Calculated properties

ScYAlN3 (scandium yttrium aluminum nitride) (P3m1, #156) | DFT-PBEsol | elastic constant C33 428.8 GPa | elastic constant C44 124.9 GPa | Poisson's ratio (Hill average) 0.248 | longitudinal speed of sound in a polycrystal 8.569 km/s | transverse speed of sound in a polycrystal 4.959 km/s | elastic Debye temperature 731.4 K
BaMnPbSb (barium manganese lead antimonide) (Imm2, #44), on the lattice of BaMnPbBi | DFT-PBE | magnetic moment 0.0 μB/atom
Rb3CuO2 (rubidium copper oxide) (P21/c, #14), +2.25% shear strain between [100] and [010] | DFT-PBEsol | energy relative to the unstrained cell 0.404 meV/atom | shear stress 0.243 GPa
Si (C2/m), +1.6% biaxial strain in the (001) plane | DFT-PBEsol | energy relative to the unstrained cell 5.091 meV/atom | mean in-plane stress, positive in tension 2.415 GPa
AlGa2N3 (P3m1) | DFT-PBEsol | volume 11 Å³/atom
L12 Pd3Fe (Pm-3m, #221), -1.2% biaxial strain in the (001) plane | PET-OMat-S (machine-learned potential) | volume 15 Å³/atom
N2 O1 Ti2 (Cc, #9) | DFT-PBEsol | computed smallest direct gap 1.398 eV
Mn-Sn-Bi compound MnSnBi (Fmmm, #69), -0.75% biaxial strain in the (010) plane | MACE-MPA-0 (machine-learned potential) | energy relative to the unstrained cell 0.841 meV/atom | mean in-plane stress, positive in tension -0.810 GPa
ordered CaMg0.5Cd0.5NI (Cmm2, #35) | MS2 | computed smallest direct gap 0.870 eV
Pt-Al compound Pt3Al (Pm-3m, #221), on the lattice of Pt3Ga | MACE-MPA-0 (machine-learned potential) | longitudinal speed of sound in a polycrystal 4.391 km/s | transverse speed of sound in a polycrystal 2.196 km/s | elastic Debye temperature 295.2 K
ordered Sn0.3Si0.7 (R3m, #160), -2.4% biaxial strain in the (0001) plane | DFT-r2SCAN (remark: without LO-TO splitting) | highest zone-center phonon 493 cm-1
ordered Cd0.5Zn0.5Te (P-4m2, #115) | DFT (LDA) | volume 30 Å³/atom
Al2 Bi1 Sb1 (R3m, #160) | DFT-r2SCAN | computed smallest direct gap 0.789 eV
SrMgSe2 (R-3m), +1.5% biaxial strain in the (0001) plane, other dimensions held | DFT-PBEsol | computed smallest direct gap 2.036 eV
MoCoCu2 (Amm2), +3% uniaxial strain along [100], other dimensions held | DFT-PBE | mean distance to the nearest neighbour 2.538 Å | shortest distance from Co to its first shell of neighbours 2.569 Å | longest distance from Co to its first shell of neighbours 2.695 Å
Al1 C2 Ge1 Hf4 (P-6m2, #187) | DFT-PBE | density 10.64 g/cm³ | mean distance to the nearest neighbour 2.438 Å | lattice constant a 3.287 Å | lattice constant c 13.97 Å | mean distance from the Hf site to its 3 nearest neighbours 2.271 Å
AlNbO4 (aluminum niobium oxide) (Cmmm, #65), +3% uniaxial strain along [001] | SevenNet-l3i5 (machine-learned potential) (remark: without LO-TO splitting) | highest zone-center phonon 775 cm-1
YRu2P2 (I4/mmm), -2% uniaxial strain along [001] | DFT-r2SCAN | computed band gap 0.0 eV
GeSi5C6 (P31m), -0.5% biaxial strain in the (10-10) plane | DFT-PBE | volume 11 Å³/atom
ordered Hf0.5Zr0.5S2, free-standing 2D crystal, +6% biaxial strain in its plane | DFT-PBE (remark: doubtful) | hole mass (harmonic mean over directions) 1.107 m_e
WMoSe2Te2 (Cm), -1.2% uniaxial strain along [010] | rev-vdW-DF2 | computed band gap 0.8 eV
SnGe2Se3 (C2/m), +2.25% biaxial strain in the (010) plane | DFT-PBEsol | computed band gap 0.0 eV
K5AgSe3 (potassium silver selenide) (P-62m, #189), +0.75% biaxial strain in the (0001) plane | PBE+D3 | computed band gap 1.1 eV
CdPtH6 (cadmium platinum hydride) (R-3, #148) | DFT-PBEsol | formation energy 0.0 eV/atom